Computed values

compound  case  functional  remark  initial-state Ga 1s binding-energy shift (relative to its element's mean in the defect-free film) [eV]
underdense amorphous InGaZnO4 of density 5.24 g/cm³  Ga atom (neighbours O at 1.81, 1.84, 1.87 and 1.90 Å; nearest metal Zn at 2.80 Å), defect-free, melt-quenched sample 1  DFT-r2SCAN  not checked against measurements; a learned potential made the glass  0.48